Crystal, Symmetry, System, Method, Vacuum work function [eV]
Ra5YO6, C2/m, (131) surface, DFT (r2SCAN), 2.6
Ti5VIr6, Immm, (112) face, DFT (r2SCAN), 4.2
Zr2Zn3Ga, Fmmm, (013) face, DFT (r2SCAN), 4.4
full-Heusler ScAu2Al, -, (110) face, r2SCAN+rVV10, 4.0
VMo4Si3, I4/mcm, (112) face, DFT (r2SCAN), 4.2
PrGeSi, Imma, (112) face, DFT (r2SCAN), 3.9
Hf5ZrN5, C2/m, (101) surface, DFT (r2SCAN), 2.6
Fe3Co4Ge2, P-3m1, (11-20) surface, RPBE, 4.5